Calculated properties

GeSi2 [C2/c]
functional: Tersoff (force field)
volume: 20.9 Å³ per atom

Al4GaInN6 [P3m1], under biaxial strain of +1.5% in the (0001) plane, other dimensions fixed
functional: DFT-PBE
calculated band gap: 1.55 eV

YbSiCO [P3m1], on the lattice of EuSiCO
functional: DFT-PBEsol
mean distance to the nearest neighbour: 1.980 Å
mean distance from the Yb site to its 4 nearest neighbours: 2.290 Å

AuTlP2 [R3m]
functional: PBE+D4
lowest optical phonon at the zone centre (negative if imaginary): 28.40 cm⁻¹